B3LYP-D4/C-PCM gives the intermediate in the aqueous cleavage of the Si-N bond of SiF3-NHSiH3 (a cluster model of silicon nitride) by HF (no further explicit waters, etchant at 1 mol/L, associative path; at this point: adduct) a Si-N distance (bond to the leaving group) of 1.948 Å.

ωB97M-V//ωB97X-D3(BJ) predicts that the gas-phase addition RuO4 + SiCl(CH3)3 → RuO3(Si(CH3)3(O))Cl (remark: not checked against measurements) has an activation enthalpy at 298 K (from separated reactants, singlet path) of 140.8 kJ/mol.

B3LYP-D4/C-PCM gives the intermediate in the aqueous cleavage of the Si-O bond of Si(OSiH3)(CH3)2-OSiH3 (a cluster model of a low-k organosilicate) by HF with HCl (3 further explicit waters, etchant at 1 mol/L, its parts already together, associative path; at this point: adduct) a Si-O distance (bond to the leaving group) of 2.090 Å, a Si-F distance (new bond) of 1.776 Å and an angle between the new bond and the bond to the leaving group of 174 degrees.

r2SCAN+rVV10 gives tetragonal Hf0.75Zr0.25O2:Ge (P42/nmc, Ge at 6.25% of cations) (stress-free, one quasi-random Hf23Zr7Ge2O64 cell) a volume per cation site of 33.12 Å³.

ωB97X-D3(BJ) predicts that the oxygen-transfer redox reaction MoBr4(g) + N2O(g) → MoOBr4(g) + N2(g) has a Mo-O distance (new bond in the first product) of 1.63 Å, a Mo-O Mayer bond order (new bond in the first product) of 2.16 and a Hirshfeld charge on the Mo in the first product of 0.72 e.

LDA predicts that a bilayer of SnSSe (S-Sn-Se from the bottom) on SnSSe (Se-Sn-S from the bottom) sliding from AcB CaB to AcB AbC stacking (sites lettered from the bottom, anions in capitals) (remark: not checked against measurements) has a lattice constant (fixed at the lone layer's) of 3.696 Å, a change in the electrostatic potential step (vacuum above minus below) of 99.1 mV, a switchable 2D polarization (half the magnitude of the change in the vertical dipole per area) of 0.439 pC/m, a sliding barrier of 26.77 meV per unit cell, a sliding barrier per area of 2.263 meV/Å² and a peak interlayer shear stress of 544 MPa.

r²SCAN predicts that Ge on Al's site at the Sb core of the 30° Shockley partial in AlSb (space group F-43m) (Burgers vector 1/6⟨112⟩, line along ⟨110⟩, glide plane (111), core structure: glide set, with its core atoms paired along the line, one defect per 17.5 Å of line) (remark: this method missed its lab check in Si; the core shifts or is rebuilt, so it depends on the defects' spacing; includes the potential of a charged line, which depends on the cell) has a binding energy to the dislocation (positive if they attract, Fermi level at mid-gap, charge -1 at the core and +1 in the bulk) of 0.41 eV, a binding energy to the dislocation (positive if they attract, charge +1) of 0.02 eV and a binding energy to the dislocation (positive if they attract, charge -1) of 1.13 eV.

r2SCAN molecular dynamics gives the recoil ejection of O from the surface of initially bare Al(110), then modified (added O: 2.2 per nm²) (kick along the outward normal to the O atom, which has 3 O-Al bonds to the surface and is outermost, 0.90 nm² cell at 0 K) (remark: this method missed its lab check on differences between elements' cohesive energies) a threshold recoil energy of 9.19 eV and a ratio of the threshold recoil energy to the frozen-atom removal energy of 1.24.

r²SCAN predicts that Ge on Hf's site in HfZrO4 (space group Pc) (net spin 0 μB at charge 0 and 1 μB at charge -1) (remark: one charge is never the lowest (negative U); one vibration describes it poorly; from an extrapolated curve; such values missed their lab check) has a Huang Rhys factor (charge -1, from the geometry of charge 0) of 54.

r²SCAN predicts that an O atom (bonded to 2 Ga; 1.54 Å from the defect) at interstitial H (charge +1; as a hydroxyl; nearest metals Ga at 2.4 Å, Ga at 2.5 Å, In at 2.5 Å, Ga at 2.7 Å and Ga at 3.3 Å) in a-InGaO (In:Ga = 1:5) (remark: such values missed their lab check; a learned potential made the glass) has a quadrupole coupling C_Q of ¹⁷O of -4.96 MHz and a field-gradient asymmetry η of 0.34.

HSE06 gives Hf on Ga's site next to Li on Ga's site in β-Ga2O3 (space group C2/m) (charge 0, spin 1/2, on the Ga site with 6 O at a mean 2.00 Å and the Ga site with 6 O at a mean 2.00 Å, about C1 symmetry, nucleus: Ga with 4 O at 1.80 to 1.88 Å, 3.3 Å from the atom with the most spin) a quadrupole coupling eQVzz/h of ⁶⁹Ga of 20.0 MHz, a field-gradient asymmetry η of 0.55, a net spin on the atom (in its Voronoi cell) of -0.002 electrons and a net p spin on the atom (in its PAW sphere) of -0.001 electrons.

RPBE on rescaled r2SCAN geometries gives an extra N atom in amorphous W2C (mean over cells, without zero-point energy) (remark: not checked against measurements; a most stable site has a host atom moved to another place, and a lower one may have been missed; a learned potential made the glass) a solution energy at the most stable site (per atom, from N2 gas) of -0.67 eV.

HSE06 gives vanadium (V, which isn't a vacancy) on Si's site next to interstitial H in 4H-SiC (space group P63mc) (4H polytype, charge -1, spin 1/2, on the hexagonal site of Si, about Cs symmetry, nucleus: C with 3 Si at 1.84 to 1.87 Å and 1 V at 2.00 Å, 2.0 Å from the atom with the most spin, mean of 2 alike) (remark: a mean over unlike nuclei or directions) an isotropic ¹³C hyperfine coupling a of -17.3 MHz, an axial ¹³C hyperfine coupling b (A∥ = a + 2b) of 1.27 MHz, a net spin on the atom (in its Voronoi cell) of -0.016 electrons, a net s spin on the atom (in its PAW sphere) of -0.003 electrons and a net p spin on the atom (in its PAW sphere) of -0.018 electrons.

harmonic transition-state theory on rev-vdW-DF2 gives the reaction Al(C2H5)3* → Al(C2H5)2* + C2H5* on Al-terminated Al3Ti(110) precovered with 5.0 C2H5 per nm² (1.4 nm² cell) (remark: this method missed its lab check on clean surfaces' barriers; the layer rearranges into a higher form than its reference, and a lower one may exist; may be too fast, as any rise to the separated fragments isn't counted; further bonds break past the saddle) a log10 of the reaction probability per collision from the gas (300 °C, if the layer doesn't block it) of -15.4.

harmonic transition-state theory on optB88-vdW//rev-vdW-DF2 predicts that the reaction Ni(Me-amd)2* → Ni(CH3NC(CH3)NCH2)(Me-amd)* + H* on Al/Ni-terminated NiAl(110) precovered with 2.4 Me-amd per nm² (1.64 nm² cell, Me-amd: N,N'-dimethylacetamidinate) (remark: the same calculation in rev-vdW-DF2 missed its lab check on clean surfaces' barriers; an adsorbed state may be short-lived; may be too fast, as any rise to the separated fragments isn't counted) has a log10 of the forward rate constant in s⁻¹ (200 °C) of -0.3, a log10 of the forward rate constant in s⁻¹ (300 °C) of 2.0 and a log10 of the forward rate constant in s⁻¹ (400 °C) of 3.6.

HSE06 on r2SCAN geometries gives Co_Ga at an a-type edge threading dislocation in GaN (space group P63mc) (Burgers vector 1/3⟨11-20⟩, line along [0001], glide plane (1-100), core structure: 8 ring, one defect per 10.4 Å of line) (remark: the same calculation in r2SCAN missed its lab check in Si; the clean core has a lower form, which was corrected for) a binding energy to the dislocation (positive if they attract, Fermi level 0.65 eV above the valence band) of 0.92 eV and a binding energy to the dislocation (positive if they attract, Fermi level 2.84 eV above the valence band) of 0.89 eV.

rev-vdW-DF2//r2SCAN+rVV10 predicts that the reaction SiMe3(NMe2) → SiMe3* + NMe2* (dissociative adsorption) on pristine Re(0001) surface (1.05 nm² cell) (remark: not checked against measurements) has an adsorption energy before reaction (negative if bound) of -1.12 eV and a reaction energy (from the separated reactants to the product) of -1.66 eV.

r2SCAN on r2SCAN+rVV10 geometries predicts that a surface Zr atom (bonded to 7 O, and to F of the adsorbate; 1.6 Å below the adsorbate-free surface's top heavy atom) beside intact adsorbed WF6 on hydroxylated monoclinic ZrO2(-111), with 4.5 bridging OH per nm² (coverage 0.75 per nm²) (remark: a bond of the surface opens) has a Bader charge of Zr (ground state) of 2.67 e and a Bader charge of Zr (with the core hole, counting its charge) of 2.73 e.

B3LYP-D4/C-PCM with 12 explicit outer waters predicts that aqueous [Zr(C4H5NO4)(OH)2(H2O)2] (pentagonal bipyramidal, singlet, ligand bound by 1 amine N and 2 carboxyl O; ligand, in any protonation state: L-aspartate) has a mean bond length from Zr to the ligand's carboxyl O of 2.165 Å, a mean bond length from Zr to the ligand's amine N of 2.369 Å, a mean bond length from Zr to hydroxide of 2.047 Å, a mean bond length from Zr to water of 2.295 Å, a number of hydrogen bonds donated to the outer waters of 5 and a number of hydrogen bonds accepted from the outer waters of 5.

RPBE//rev-vdW-DF2 predicts that SiHI3* dissociation to SiI3* + H* on the CoSi2(110) surface exposing both Co and Si (remark: not checked against measurements) has a reaction energy (each species adsorbed separately) of -1.02 eV.

r2SCAN+rVV10 predicts that the etch step CH2F2(g) → CH2F (on 1 O and 1 Sn) + F (on 1 Sn) (CH2F2 breaking its C-F bond) on adsorbate-free rutile SnO2(110) (1.29 nm² cell) (remark: sensitive to the slab's thickness; charges from the smooth valence density) has a total Bader charge of the atoms that came from the gas (at the transition state) of -0.03 e and a total Bader charge of the atoms that came from the gas (with the products adsorbed) of -0.13 e.

RPBE on r2SCAN+rVV10 geometries gives (0001)-oriented wurtzite Al0.67Sc0.33N between short-circuited titanium-terminated TiN(111) electrodes (8 cation planes thick, ordered alloy with zigzag chains of the rarer cation, rock-salt TiN strained to fit the film, abrupt single-domain model, with Mo in place of the metal of the electrode's first plane at its top interface, at the top electrode) (remark: the same calculation in r2SCAN+rVV10 missed its lab check; the electrode is strained by up to 5.6%; an electrode reconstructed; includes any change in the interface's bonding) a change in the electron barrier on polarization switching (pointing away from the electrode minus toward it) of -0.76 eV.

LAK with a full core hole on r2SCAN geometries predicts that an O atom (neighbours Ga at 1.93 Å (which has 5 O), Ga at 1.95 Å (4 O), Zn at 2.01 Å (4 O), Zn at 2.22 Å (4 O); 2.64 Å from the defect) at an O vacancy (charge 0; the missing O was bonded to 1 Ga and 3 Zn; nearest metals Zn at 1.4 Å, Zn at 1.8 Å, Zn at 2.1 Å, Ga at 2.2 Å and Ga at 3.5 Å) in a-GaZnO (Ga:Zn = 1:1) (remark: such values missed their lab check; a learned potential made the glass) has a shift of the onset of the O K-edge absorption (relative to the same atom without the defect) of -0.19 eV and a shift of the centroid of the O K-edge absorption (relative to the same atom without the defect) of -0.04 eV.

r²SCAN predicts that the oxygen vacancy with an added hydrogen atom near the interface of SiO2 deposited on the polar faces of GaN (1.2 Å into the amorphous SiO2 from interface 1, the Ga face, (0001), of GaN against SiO2) (remark: one site in one model; includes a wider rearrangement of the stack; not checked against measurements) has a passivation reaction energy (negative if exothermic) exchanging atoms with H2 molecules (Fermi level at mid-gap of GaN) of -0.43 eV.